Computed values

| crystal | case | functional | remark | stable charge with the Fermi level at the VBM of 3C-SiC [e] | stable charge with the Fermi level at the CBM of 3C-SiC [e] |
|---|---|---|---|---|---|
| C_2O≡Si• near the interface of SiO₂ on 3C-SiC(001) | 0.8 Å into the 3C-SiC from interface 2 | HISS | one site in one model; shallow levels aren't counted | 1 | 0.00 |